Simulation summary

HSE06 (partly with r2SCAN force constants) + T-matrix and Boltzmann transport run on β-CSi, O-for-C substitution, net charge +1, 1 unpaired e⁻, 1E20 defects/cc, free-carrier scattering omitted (remark: the same calculation in r2SCAN missed its lab check on dopants that give free carriers; the defect's scattering is probably a little low; leaves out scattering by the defect's spin or reorientation) finished: defect contribution to the mean phonon scattering rate at 2 THz = 0.55 ns⁻¹, defect contribution to the mean phonon scattering rate at 3 THz = 4.7 ns⁻¹, defect contribution to the mean phonon scattering rate at 4 THz = 52 ns⁻¹, defect contribution to the mean phonon scattering rate at 6 THz = 90 ns⁻¹, defect contribution to the mean phonon scattering rate at 8 THz = 32 ns⁻¹, defect contribution to the mean phonon scattering rate at 12 THz = 44 ns⁻¹
r2SCAN + T-matrix and Boltzmann transport run on C (Fd-3m), Sb substitutional, charge state q = 0, spin S = 1/2, defect density 1×10²⁰ cm⁻³ (remark: this method missed its lab check; leaves out scattering by the defect's spin or reorientation; rough, as its electronic state depends on the k-points; the force constants are rough; sensitive to a small gap between the defect's levels) finished: defect contribution to the mean phonon scattering rate at 4 THz = 15 ns⁻¹, defect contribution to the mean phonon scattering rate at 6 THz = 870 ns⁻¹, defect contribution to the mean phonon scattering rate at 8 THz = 150 ns⁻¹, defect contribution to the mean phonon scattering rate at 12 THz = 85 ns⁻¹, defect contribution to the mean phonon scattering rate at 16 THz = 160 ns⁻¹, defect contribution to the mean phonon scattering rate at 24 THz = 140 ns⁻¹
HSE06 (partly with r2SCAN force constants) + T-matrix and Boltzmann transport run on Ge, H substitutional, q = -3, H relaxed off-site to a vacancy–interstitial-like geometry, no electron–phonon scattering, defect density 1e20 cm⁻³ (remark: the same calculation in r2SCAN missed its lab check on dopants that give free carriers; rough, as its electronic state depends on the k-points; rough, as an atom is too loosely held to be harmonic) finished: defect contribution to the mean phonon scattering rate at 0.5 THz = 0.28 ns⁻¹, defect contribution to the mean phonon scattering rate at 1 THz = 5.1 ns⁻¹, defect contribution to the mean phonon scattering rate at 1.5 THz = 43 ns⁻¹, defect contribution to the mean phonon scattering rate at 2 THz = 140 ns⁻¹, defect contribution to the mean phonon scattering rate at 3 THz = 80 ns⁻¹, defect contribution to the mean phonon scattering rate at 4 THz = 120 ns⁻¹
HSE06 (partly with r2SCAN force constants) + T-matrix and Boltzmann transport run on β-Ga2O3, S-for-O substitution, O site (CN = 3, two octahedral Ga neighbors), charge state 0, defect density 1e20 cm^-3 (remark: the same calculation in r2SCAN missed its lab check; the longest shear waves are probably too slow) finished: defect contribution to the mean phonon scattering rate at 1 THz = 0.081 ns⁻¹
PBEsol (partly with r2SCAN force constants) + T-matrix and Boltzmann transport run on ZnInGaO4 (R3m), W on Ga's site, ordered model, charge +3, no free-carrier scattering, 1e20 defects/cm³ (remark: the same calculation in r2SCAN missed its lab check on dopants that give free carriers; the defect's scattering is probably a little low; the real, disordered material conducts heat much less well) finished: defect contribution to the mean phonon scattering rate at 0.5 THz = 0.054 ns⁻¹, defect contribution to the mean phonon scattering rate at 1 THz = 0.94 ns⁻¹, defect contribution to the mean phonon scattering rate at 1.5 THz = 6.2 ns⁻¹, defect contribution to the mean phonon scattering rate at 2 THz = 44 ns⁻¹, defect contribution to the mean phonon scattering rate at 3 THz = 87 ns⁻¹, defect contribution to the mean phonon scattering rate at 4 THz = 86 ns⁻¹
r2SCAN + T-matrix and Boltzmann transport run on corundum (Al2O3), Li at an interstitial site, q = +1, defect density 1×10²⁰ cm⁻³, without phonon-carrier scattering (remark: this method missed its lab check on dopants that give free carriers; the defect's scattering is probably a little low) finished: defect contribution to the mean phonon scattering rate at 2 THz = 0.092 ns⁻¹, defect contribution to the mean phonon scattering rate at 3 THz = 0.46 ns⁻¹, defect contribution to the mean phonon scattering rate at 4 THz = 1.6 ns⁻¹, defect contribution to the mean phonon scattering rate at 6 THz = 14 ns⁻¹, defect contribution to the mean phonon scattering rate at 8 THz = 65 ns⁻¹, defect contribution to the mean phonon scattering rate at 12 THz = 100 ns⁻¹
PBEsol (partly with r2SCAN force constants) + T-matrix and Boltzmann transport run on gallium nitride (GaN), Se-for-N substitution, q = +1, defect density 1×10²⁰ cm⁻³, without phonon-carrier scattering (remark: the same calculation in r2SCAN missed its lab check on dopants that give free carriers; the defect's scattering is probably a little low) finished: defect contribution to the mean phonon scattering rate at 1 THz = 0.086 ns⁻¹, defect contribution to the mean phonon scattering rate at 1.5 THz = 0.59 ns⁻¹, defect contribution to the mean phonon scattering rate at 2 THz = 3.1 ns⁻¹, defect contribution to the mean phonon scattering rate at 3 THz = 130 ns⁻¹, defect contribution to the mean phonon scattering rate at 4 THz = 63 ns⁻¹, defect contribution to the mean phonon scattering rate at 6 THz = 53 ns⁻¹
r2SCAN + T-matrix and Boltzmann transport run on cubic In2O3, P-for-In substitution, indium site of C2 point symmetry, charge q = +2, scattering from mobile carriers omitted, [defect] = 1 × 10²⁶ m⁻³ (remark: this method missed its lab check on dopants that give free carriers; the defect's scattering is probably a little low) finished: defect contribution to the mean phonon scattering rate at 0.5 THz = 0.34 ns⁻¹, defect contribution to the mean phonon scattering rate at 1 THz = 5.7 ns⁻¹, defect contribution to the mean phonon scattering rate at 1.5 THz = 38 ns⁻¹, defect contribution to the mean phonon scattering rate at 2 THz = 160 ns⁻¹, defect contribution to the mean phonon scattering rate at 3 THz = 170 ns⁻¹, defect contribution to the mean phonon scattering rate at 4 THz = 140 ns⁻¹
r2SCAN + T-matrix and Boltzmann transport run on zincblende GeSi, Pb-for-Si substitution, ordered host, 1×10²⁰ defects per cm³ in charge state 0 (remark: this method missed its lab check; the real, disordered material conducts heat much less well) finished: defect contribution to the mean phonon scattering rate at 0.5 THz = 0.072 ns⁻¹, defect contribution to the mean phonon scattering rate at 1 THz = 2.2 ns⁻¹, defect contribution to the mean phonon scattering rate at 1.5 THz = 110 ns⁻¹, defect contribution to the mean phonon scattering rate at 2 THz = 100 ns⁻¹, defect contribution to the mean phonon scattering rate at 3 THz = 53 ns⁻¹, defect contribution to the mean phonon scattering rate at 4 THz = 54 ns⁻¹
r2SCAN + T-matrix and Boltzmann transport run on aluminum nitride (AlN), H at an interstitial site, q = +1, defect density 1×10²⁰ cm⁻³, without phonon-carrier scattering (remark: this method missed its lab check on dopants that give free carriers; the defect's scattering is probably a little low; rough, as an atom is too loosely held to be harmonic) finished: defect contribution to the mean phonon scattering rate at 2 THz = 7.0 ns⁻¹, defect contribution to the mean phonon scattering rate at 3 THz = 170 ns⁻¹, defect contribution to the mean phonon scattering rate at 4 THz = 310 ns⁻¹, defect contribution to the mean phonon scattering rate at 6 THz = 67 ns⁻¹, defect contribution to the mean phonon scattering rate at 8 THz = 100 ns⁻¹, defect contribution to the mean phonon scattering rate at 12 THz = 150 ns⁻¹
PBEsol (partly with r2SCAN force constants) + T-matrix and Boltzmann transport run on indium arsenide (InAs), B-for-As substitution, q = -2, defect density 1×10²⁰ cm⁻³, without phonon-carrier scattering (remark: the same calculation in r2SCAN missed its lab check on dopants that give free carriers; the defect's scattering is probably a little low; the host's gap nearly or wholly closes in this functional) finished: defect contribution to the mean phonon scattering rate at 0.5 THz = 0.062 ns⁻¹, defect contribution to the mean phonon scattering rate at 1 THz = 2.1 ns⁻¹, defect contribution to the mean phonon scattering rate at 1.5 THz = 40 ns⁻¹, defect contribution to the mean phonon scattering rate at 2 THz = 60 ns⁻¹
PBEsol (partly with r2SCAN force constants) + T-matrix and Boltzmann transport run on beta-N4Si3 (P63/m), O-for-N substitution, +1 charged defects on the threefold-axis N site (2c), 1×10^20 per cm³, phonon scattering by free carriers not included (remark: the same calculation in r2SCAN missed its lab check on dopants that give free carriers; the defect's scattering is probably a little low; this method makes the pure crystal's conductivity far too high) finished: defect contribution to the mean phonon scattering rate at 2 THz = 0.032 ns⁻¹, defect contribution to the mean phonon scattering rate at 3 THz = 0.40 ns⁻¹, defect contribution to the mean phonon scattering rate at 4 THz = 0.39 ns⁻¹, defect contribution to the mean phonon scattering rate at 6 THz = 4.8 ns⁻¹, defect contribution to the mean phonon scattering rate at 8 THz = 14 ns⁻¹, defect contribution to the mean phonon scattering rate at 12 THz = 26 ns⁻¹
r2SCAN + T-matrix and Boltzmann transport run on MgO (Fm-3m), As on O's site, neutral, 1 unpaired electron, 1e20 defects/cm³ (remark: this method missed its lab check; leaves out scattering by the defect's spin or reorientation) finished: defect contribution to the mean phonon scattering rate at 2 THz = 2.6 ns⁻¹, defect contribution to the mean phonon scattering rate at 3 THz = 19 ns⁻¹, defect contribution to the mean phonon scattering rate at 4 THz = 110 ns⁻¹, defect contribution to the mean phonon scattering rate at 6 THz = 290 ns⁻¹, defect contribution to the mean phonon scattering rate at 8 THz = 200 ns⁻¹, defect contribution to the mean phonon scattering rate at 12 THz = 280 ns⁻¹
PBEsol (partly with r2SCAN force constants) + T-matrix and Boltzmann transport run on gallium arsenide (GaAs), Sr-for-Ga substitution, 1×10²⁰ cm⁻³ defects in the -1 charge state, Sr displaced from the lattice site on relaxation, without phonon–carrier scattering (remark: the same calculation in r2SCAN missed its lab check on dopants that give free carriers; the defect's scattering is probably a little low; from a small supercell, whose images affect the defect strongly; rough, as an atom is too loosely held to be harmonic) finished: defect contribution to the mean phonon scattering rate at 0.5 THz = 0.72 ns⁻¹, defect contribution to the mean phonon scattering rate at 1 THz = 150 ns⁻¹, defect contribution to the mean phonon scattering rate at 1.5 THz = 100 ns⁻¹, defect contribution to the mean phonon scattering rate at 2 THz = 85 ns⁻¹, defect contribution to the mean phonon scattering rate at 3 THz = 58 ns⁻¹, defect contribution to the mean phonon scattering rate at 4 THz = 56 ns⁻¹
PBEsol (partly with r2SCAN force constants) + T-matrix and Boltzmann transport run on Si, Pt substitutional, net charge +1, 1 unpaired e⁻, 1E20 defects/cc, free-carrier scattering omitted (remark: the same calculation in r2SCAN missed its lab check on dopants that give free carriers; leaves out scattering by the defect's spin or reorientation; rough, as its electronic state depends on the k-points) finished: defect contribution to the mean phonon scattering rate at 1 THz = 5.7 ns⁻¹, defect contribution to the mean phonon scattering rate at 1.5 THz = 200 ns⁻¹, defect contribution to the mean phonon scattering rate at 2 THz = 460 ns⁻¹, defect contribution to the mean phonon scattering rate at 3 THz = 170 ns⁻¹, defect contribution to the mean phonon scattering rate at 4 THz = 120 ns⁻¹, defect contribution to the mean phonon scattering rate at 6 THz = 110 ns⁻¹
PBEsol (partly with r2SCAN force constants) + T-matrix and Boltzmann transport run on zincblende AlP, H at an interstitial site, q = +1, defect density 1×10²⁰ cm⁻³, without phonon-carrier scattering (remark: the same calculation in r2SCAN missed its lab check on dopants that give free carriers; the defect's scattering is probably a little low; rough, as an atom is too loosely held to be harmonic; rough, as it relaxed to another structure than r2SCAN's; that move may be an artifact of one k-point) finished: defect contribution to the mean phonon scattering rate at 1 THz = 1.5 ns⁻¹, defect contribution to the mean phonon scattering rate at 1.5 THz = 24 ns⁻¹, defect contribution to the mean phonon scattering rate at 2 THz = 190 ns⁻¹, defect contribution to the mean phonon scattering rate at 3 THz = 74 ns⁻¹, defect contribution to the mean phonon scattering rate at 4 THz = 63 ns⁻¹, defect contribution to the mean phonon scattering rate at 6 THz = 71 ns⁻¹